Computed values

We ran optB88-vdW on rev-vdW-DF2 geometries on an ordered monolayer of the alcohol C12H26O (R-OH → RO* + ½ H2, R = dodecyl) on bare Ta(110) substrate (5.21 molecules per nm², 2 per cell) (remark: not checked against measurements) and found that its ΔE<sub>rxn</sub> per molecule (vs uncoated surface + gas, negative if favourable) is -3.48 eV. When the band of the Hf-N stretch of N bonded to two C and Hf (mixed with the rock of CH3 bonded to N; the higher in wavenumber of 2 such; one mode per cell) at the reacting site after the step Hf(NMe2)4 → Hf(NMe2)3* + NMe2* on Ru(0001) + 1/4 ML O (hcp hollows, 2×2) (1.0 nm² cell) is calculated with PBEsol (remark: not checked against measurements; the product may have lower forms), the integrated IR absorption intensity per cell, polarised along the surface normal is 0.0 km/mol. We ran r2SCAN+rVV10 on the reaction 1/2 Br2(g) → Br(surface) on Br-covered Nb(110) at a coverage of 1.1 Br atoms/nm², starting from the clean surface (0.92 nm² cell) (remark: this method missed its lab check) and found that its average ΔE of reaction over the coverage range from zero to the present coverage is -3.55 eV. We ran r2SCAN+rVV10//rev-vdW-DF2 on cyclo[CCCHCHCHCH]* → CCHCHCHCHC* on the Si-terminated (110) slab of Mo<sub>5</sub>Si<sub>3</sub> (remark: not checked against measurements) and found that its reaction energy for separately adsorbed reactants and products is 0.55 eV. When the reaction SiH2Cl2* → SiH2Cl* + Cl* on Ni/Si-terminated NiSi(111) precovered with 6.9 Cl per nm² (1.16 nm² cell) is calculated with RPBE//rev-vdW-DF2 (remark: the reactant is unbound in this method, so this means little), the E<sub>TS</sub> − E<sub>IS</sub>, with the adsorbed reactant as initial state is 2.18 eV. We ran LAK on r2SCAN geometries on a Ga atom (bonded to 5 O; 3.32 Å from the defect) at an O vacancy (charge +2; the missing O was bonded to 1 In, 1 Ga and 1 Zn; nearest metals Ga at 2.1 Å, Zn at 2.1 Å, In at 2.2 Å, Ga at 3.1 Å and Ga at 3.3 Å) in amorphous indium gallium zinc oxide with an atomic ratio of In:Ga:Zn = 3:2:1 (remark: such values missed their lab check; a learned potential made the glass) and found that its ⁷¹Ga quadrupole coupling C_Q (eQV_zz/h) is -23.4 MHz. We ran HSE06 on a pair made of a vacancy on the As sublattice and a B atom occupying a Ga lattice site (V<sub>As</sub>–B<sub>Ga</sub>) in zinc-blende gallium monoarsenide (charge 0, spin 1/2, about Cs symmetry, nucleus: As with 4 Ga at 2.45 to 2.46 Å, 5.87 Å from the atom with the most spin) (remark: this charge is never the stable one; the isotropic part lacks core polarization; in a test radical the isotropic part was over 25% off the all-electron value) and found that its Fermi contact hyperfine constant of ⁷⁵As is 73.9 MHz and its b(⁷⁵As) (anisotropic hf term, A∥ = a + 2b) is 6.30 MHz. We ran HSE06 on r2SCAN geometries on an O atom (bonded to 2 Ga; 3.11 Å from the defect) at an O vacancy (charge +2; the missing O was bonded to 2 Ga; nearest metals Ga at 2.7 Å, Ga at 2.7 Å, Ga at 2.9 Å, Ga at 2.9 Å and Ga at 3.4 Å) in amorphous indium gallium oxide with an atomic In:Ga ratio of 1:5 (remark: such values missed their lab check; a learned potential made the glass; includes a lasting rearrangement of the glass) and found that its ¹⁷O quadrupolar coupling constant C_Q is -6.58 MHz. When the O atom (of those within 4 Å) whose 1s level changes most at an O vacancy (charge +2) in amorphous indium zinc oxide with an atomic In:Zn ratio of 1:5 is calculated with r2SCAN with a full core hole (remark: such values missed their lab check; a learned potential made the glass; some sites aren't minima in HSE06; some sites include a lasting rearrangement of the glass), the O K-edge XAS centroid (528–548 eV, 1 eV broadening, calibrated to the measured ZnO peak), averaged over the 11 sites bonded to 1 In and 3 Zn is 538.50 eV, the spectral center of mass of the oxygen K-edge XAS within 528–548 eV, after 1 eV broadening and alignment to the measured ZnO peak, mean over the 9 oxygen sites 4-fold coordinated by zinc is 538.61 eV, the chemical shift of the O K-edge NEXAFS onset from the same atom's defect-free value, mean across 25 sites is -0.13 eV, the displacement of the oxygen K-edge absorption threshold energy from the same atom's defect-free value, minimum over 25 sites is -1.79 eV, the chemical shift of the O K absorption edge onset relative to the same atom with no defect (top of the range over 25 sites) is 0.48 eV and the spread (1 s.d.) of the X-ray absorption onset shift at the oxygen K edge among 25 sites is 0.44 eV. When the homogeneous gas-phase protolytic reaction between WCl<sub>4</sub>F<sub>2</sub> and HF producing WCl<sub>3</sub>F<sub>3</sub> and HCl is calculated with r2SCAN-D4//ωB97X-D3(BJ) (remark: the same calculation in ωB97M-V missed its lab check on transition metals' reaction enthalpies), the molar reaction enthalpy Δ<sub>r</sub>H at T = 298 K is -34.2 kJ mol⁻¹. We ran PBEsol on AlSb (F-43m) (in shear on (111) along [-1-12], other stresses relaxed) and found that its Cauchy shear stress τ under 21% shear deformation is 5.67 GPa, its Cauchy shear stress τ under 24.5% shear deformation is 6.22 GPa, its Cauchy shear stress τ under 25.8% shear deformation is 6.29 GPa, its Cauchy shear stress τ under 28% shear deformation is 6.15 GPa and its Cauchy shear stress τ under 31.5% shear deformation is 5.19 GPa. We ran r2SCAN on HSE06 geometries on a pair made of a Ti atom occupying a Hf lattice site and a Ba atom occupying a Hf lattice site (Ti<sub>Hf</sub>–Ba<sub>Hf</sub>) in monoclinic hafnium(IV) oxide (P2<sub>1</sub>/c) (charge -3, spin 1/2, about C1 symmetry, nucleus: O with 1 Ti at 1.83 Å, 1 Hf at 2.03 Å and 1 Ba at 2.40 Å, 1.83 Å from the atom with the most spin) (remark: in a test radical the isotropic part was over 25% off the all-electron value) and found that its isotropic ¹⁷O hyperfine constant A<sub>iso</sub> is 7.16 MHz and its axial component of the ¹⁷O hyperfine tensor, (A∥ − A<sub>iso</sub>)/2 is -1.07 MHz. We ran r2SCAN ΔSCF on r2SCAN+rVV10 geometries on an F atom (in FN; bonded to N) of reacted NF3 (split into FN (on Ge and Si), F (on Si) and F (on Ge)) on buckled-dimer Si<sub>0.5</sub>Ge<sub>0.5</sub>(100)p(2×2) surface without adsorbates (coverage 0.82 per nm²) (remark: one random arrangement of the alloy; other products may be lower; less sure, as electrons probably drifted into a level that the hole pulls down) and found that its E<sub>B</sub>(F 1s) (adsorbate-free surface E<sub>vac</sub> = 0, calibrated to one experimental line) is 689.50 eV. When a lone W adatom on the Mg-alloyed Mo(110) surface, with Mg in 25% of top-layer sites is calculated with PBEsol (remark: the same calculation in r2SCAN+rVV10 missed its lab check on metal adatoms; the added element's arrangement is assumed), the energy of adsorption from the free atom (negative for stable adsorption) is -7.490 eV. We ran HSE06 on a pair made of a vacancy on the B sublattice and a S atom occupying a N lattice site (V<sub>B</sub>–S<sub>N</sub>) in c-boron nitride (charge -1, spin 1/2, about C3v symmetry, nucleus: B with 4 N at 1.55 to 1.57 Å, 6.09 Å from the atom with the most spin, mean of 3 alike) and found that its ¹¹B quadrupolar coupling constant C<sub>Q</sub> is -0.22 MHz, its quadrupolar asymmetry parameter η<sub>Q</sub> is 0.34, its N↑ − N↓ in the atom's Voronoi cell is 0.002 electrons and its N<sub>p</sub>↑ − N<sub>p</sub>↓ in the atom's PAW sphere is 0.001 electrons. We ran transition-state theory on r2SCAN+rVV10 on the reaction Al-N + NH3 → Al-NH2 + H-N of one molecule with one Al-N bond in a-Al<sub>3</sub>O<sub>3</sub>N (at one 1.88 Å bond picked for a low transition state and for a low product, with the attacked Al bonded to 4 O and 1 N, and the leaving N to 4 Al at angles of 89°, 109° and 110° to the bond) (remark: not checked against measurements; a learned potential made the glass; other bonds change too; includes the molecule's move from another atom, where it may react more easily; the attacked bond doesn't fully break; no tunnelling or back reaction) and found that its log10(A/s⁻¹) at 25 °C (ZPE term included in A) is 14.9, its log10(A/s⁻¹) at 400 °C (ZPE term included in A) is 13.8 and its log10(A/s⁻¹) at 900 °C (ZPE term included in A) is 13.5. When the reaction N-H* + WF6 → N-WF5* + HF (first ligand exchange) on α-cristobalite SiO2(101) with 4.9 NH2 per nm² (1.63 nm² cell) is calculated with transition-state theory on rev-vdW-DF2//r2SCAN+rVV10 (remark: r2SCAN+rVV10 missed its lab check on barriers; the products lie above the transition state; the surface is metastable, as it has a lower form), the common logarithm of the rate coefficient in s⁻¹ for reaction from the adsorbed state at T = 300 °C is 7.5 and the common logarithm of the rate coefficient in s⁻¹ for reaction from the adsorbed state at T = 400 °C is 8.3. We ran HSE06 on r2SCAN+rVV10 geometries on wurtzite GaN with Gd on 33.3% of the cation sites ((0001) film at -3% biaxial strain, one quasi-random Ga32Gd16N48 cell, lowest unconstrained path found for polarization reversal in 48 formula units) (remark: not checked against measurements) and found that its polarization reversal barrier is 30.6 meV per formula unit. When a pair made of a Ta atom occupying a Zr lattice site and a N atom occupying an O lattice site (Ta<sub>Zr</sub>–N<sub>O</sub>) in m-zirconium(IV) oxide (charge +1, spin 1/2, on the O site with 3 Zr at a mean 2.09 Å, about C1 symmetry, nucleus: O with 3 Zr at 2.06 to 2.15 Å, 2.82 Å from the atom with the most spin) is calculated with HSE06 (remark: this charge is never the stable one), the oxygen-17 hyperfine interaction tensor eigenvalue closest to zero is -1.36 MHz, the principal component of A(¹⁷O) with the second-largest magnitude is -1.55 MHz, the ¹⁷O HFC principal value A<sub>ii</sub> (greatest in magnitude) is -12.9 MHz and the core spin-polarisation contribution to A<sub>iso</sub>(¹⁷O) is 3.02 MHz. We ran r2SCAN on a pair made of a substitutional Si impurity and a substitutional C impurity (Si<sub>Ge</sub>–C<sub>Ge</sub>) in diamond-cubic germanium (Fd-3m) (at the measured lattice, charge 0, C3v symmetry, local vibrational mode: the 3rd highest of 4, 2-fold degenerate) and found that its ¹²C→¹³C isotope shift of the harmonic frequency for the defect's C atom is -0.7 1/cm and its Δω<sub>harm</sub> (²⁸Si→³⁰Si at defect Si) is -8.9 1/cm. We ran B3LYP-D4/C-PCM on the intermediate in the aqueous cleavage of the Si-O bond of Si(CH3)(OH)2-OSiH3 (a cluster model of a low-k organosilicate) by acid hydrolysis with H3O⁺ (6 further explicit waters, etchant at 1 mol/L, associative path; at this point: adduct) and found that its Si–O_LG distance (LG: leaving group) is 1.956 angstrom. We ran r2SCAN-D4//rev-vdW-DF2 on solid Fe(C15H19)2 (C15H19 has SMILES CC(C)c1c[c-](C(C)C)c2ccccc12) (molecular crystal, space group P21/c, 4 formula units per primitive cell) (remark: the same calculation in rev-vdW-DF2 missed its lab check on differences between like compounds) and found that its electronic energy change on sublimation (no vibrational terms) is 128.5 kJ mol⁻¹, its sublimation enthalpy at 298 K from the static energy with a −2RT correction is 123.5 kJ mol⁻¹ and its D4 vdW part of the vibrationless sublimation energy is 97.5 kJ mol⁻¹. When Zn in place of one Mo atom 4.6 Å below the Mo/Si-terminated tetragonal MoSi2(110) surface is calculated with rev-vdW-DF2 (remark: this method missed its lab check on pure metals), the formation energy of substitutional Zn on the Mo site (referenced to the elemental solids) is 3.62 eV. When AlI<sub>3</sub>* → AlI<sub>2</sub>* + I* on Al/Ni-terminated NiAl(110) with 3.0 EtCp/nm² preadsorbed (1.64 nm² cell) is calculated with harmonic transition-state theory on r2SCAN+rVV10//rev-vdW-DF2 (remark: the same calculation in rev-vdW-DF2 missed its lab check on clean surfaces' barriers; the saddle has no imaginary mode on a rigid slab; any barrier to entering the layer is left out; may be too fast, as any rise to the separated fragments isn't counted), the log10 of the reactive sticking coefficient at 300 °C, neglecting site blocking by the layer is -0.7.